First-principles data

Calculations on the reaction Ru(tmm)(CO)3 → Ru(tmm)(CO)2* + CO (Ru(tmm)(CO)3 = tricarbonyl(trimethylenemethane)ruthenium) at a full inhibitor layer of butanoic acid (bound by nPrCOOH + NH2* → C4H7O2* + NH3; 4.3 per nm²), less one molecule per cell, on amorphous Si3N4, surface groups: 4.3 NH2/nm² + 4.3 NH/nm² (1.16 nm² cell) with r2SCAN+rVV10 (remark: one patch of a glass that a learned potential made; the slab has a lower form) yield a Bader partial charge on the reacting N atom in the transition-state structure of -1.92 e, a Bader partial charge on the reacting Ru atom in the transition-state structure of 0.86 e and a Bader partial charge on the reacting C atom in the transition-state structure of 1.12 e. With r2SCAN+rVV10, we obtain for the reaction Mo(NMe2)4 → Mo(NMe2)3* + NMe2* (Mo(NMe2)4 = tetrakis(dimethylamido)molybdenum) at a full inhibitor layer of (dimethylamino)trimethylsilane (bound by SiMe3(NMe2) → SiC5H14N* + ½ H2; 2.0 per nm²), less one molecule per cell, on bare Mo(110) (1.54 nm² cell) a Bader partial charge on the reacting N atom in the transition-state structure of -1.14 e. With r2SCAN+rVV10, we obtain for the reaction [C4H12NSi]* + Mo(cht)(CO)3 → [C4H12NSi]Mo(cht)(CO)2* + CO (Mo(cht)(CO)3 = tricarbonyl(cycloheptatriene)molybdenum) at a full inhibitor layer of bis(dimethylamino)dimethylsilane (bound by SiMe2(NMe2)2 + H* → SiC4H12N* + C2H7N; 1.8 per nm²) on a-Al2O3 slab with 7.2 surface OH per nm² (1.11 nm² cell) (remark: a spectator ligand has slipped on or left its metal; an unconfirmed saddle; one patch of a glass that a learned potential made; the slab has a lower form) a Bader partial charge on the reacting N atom in the transition-state structure of -1.43 e, a Bader partial charge on the reacting Mo atom in the transition-state structure of 1.37 e and a Bader partial charge on the reacting C atom in the transition-state structure of 1.12 e. With r2SCAN+rVV10, we obtain for the reaction Ru(tmm)(CO)2* + H2 → Ru(tmm)(CO)2(H2) (which leaves the surface) on AlN(0001), with NH2 on three in four of the top Al atoms and NH3 on the rest, carrying the product of Ru(tmm)(CO)3 → Ru(tmm)(CO)2* + CO (1.00 nm² cell) (remark: the polar slab has an unscreened field; the precursor's own reaction is doubtful) a Bader partial charge on the reacting N atom in the transition-state structure of -1.53 e and a Bader partial charge on the reacting Ru atom in the transition-state structure of 0.81 e.